First-principles data

r2SCAN+U gives RbCo(SO4)2 in #12 a volume per atom of 14.2 Å³/atom. r2SCAN+rVV10 gives Nd6RuBr10 in #2 a volume per atom of 33.4 Å³/atom. r2SCAN+rVV10 predicts that Na2SrBiH in P4/mmm has a volume per atom of 24.4 Å³/atom. r²SCAN gives Sr3Al4Ge2 in #189 a volume per atom of 24.0 Å³/atom. r²SCAN gives CaMg2Pd4Sn in #166 a volume per atom of 17.6 Å³/atom. r²SCAN gives Mg4Sc3S8 in #12 a volume per atom of 18.7 Å³/atom. r2SCAN+rVV10 gives C9H16B10O in #2 a volume per atom of 8.9 Å³/atom. r²SCAN predicts that Ba2AuScO6 in R-3m has a volume per atom of 14.4 Å³/atom. r2SCAN+rVV10 gives C17H16Br2N2 in #2 a volume per atom of 9.9 Å³/atom. r2SCAN+U+rVV10 predicts that Rb2MoBr5Cl in #42 has a volume per atom of 31.1 Å³/atom. r²SCAN gives CaFeB4 in #65 a volume per atom of 9.4 Å³/atom. r²SCAN predicts that ErAcO3 in #62 has a volume per atom of 15.6 Å³/atom.